Computed values

* N on O's site near the interface of SiO2 on Si(001), 5.5 Å into the amorphous SiO2 from interface 2, at a site bonded to 2 Si: HSE06 (remark: one site in one model; this method missed its lab check) vertical (Franck–Condon) transition level from charge state 0 to -1, above E$_{V}$ of Si 1.20 eV, relaxation energy after the vertical transition from charge 0 to -1 1.13 eV, mass-weighted atomic displacement on charge capture or emission, ΔQ (0/-1) 2.2 amu^½ Å